First-principles data

We ran r²SCAN+rVV10//rev-vdW-DF2 on the elementary step Al(Me-AMD)Cl* → AlCl* + Me-AMD* over the Al–Sc-terminated (111) surface of Al3Sc (Me-amd: N,N'-dimethylacetamidinate) (remark: the same calculation in rev-vdW-DF2 missed its lab check) and found that its E_a from the adsorbed reactant is 0.40 eV.
We ran ωB97M-V/C-PCM//B3LYP-D4 with no outer waters on the aqueous equilibrium [Y(H2O)8]³⁺ + HO2⁻ ⇌ [Y(HO2)(H2O)6]²⁺ + 2 H2O (ligand, in any protonation state: peroxide) (remark: the same calculation in ωB97M-V/SMD missed its lab check) and found that its log₁₀ K_bind (25 °C) is 21.9.
When an O atom (bonded to 1 In, 1 Ga and 1 Zn; 3.47 Å from the defect) at an O vacancy holding one H (charge -1; as H on metal; the missing O was bonded to 3 In and 1 Ga; nearest metals Ga at 2.0 Å, Ga at 2.2 Å, In at 2.3 Å, In at 2.3 Å and In at 2.9 Å) in InGaZnO4 with an amorphous structure is calculated with HSE06 on r²SCAN geometries (remark: such values missed their lab check; a learned potential made the glass; metals trap two of the electrons, and in HSE06 such forms are almost never as stable as charge +1; includes a lasting rearrangement of the glass), the oxygen-17 quadrupolar coupling C_Q is 5.35 MHz.
We ran r2SCAN meta-GGA on an O atom (neighbours Ga at 1.82 Å (which has 4 O), In at 2.12 Å (6 O), Zn at 2.14 Å (5 O); 3.02 Å from the defect) at an O vacancy holding one H (charge +1; as H on metal; the missing O was bonded to 2 In and 1 Ga; nearest metals In at 2.1 Å, In at 2.1 Å, Ga at 2.8 Å, Zn at 3.7 Å and Ga at 3.9 Å) in a-In–Ga–Zn–O with cation ratio In:Ga:Zn = 2:1:1 (remark: not checked against measurements; a learned potential made the glass; includes a lasting rearrangement of the glass; without the cell's charged background, about 0.2 eV higher per unit of positive charge; with the core hole its sign may differ) and found that its initial-state O 1s core-level shift (CLS) from the mean O binding energy in the defect-free film is -0.53 eV and its initial-state contribution to the O 1s binding energy shift, referenced to the same atom with no defect present is -0.42 eV.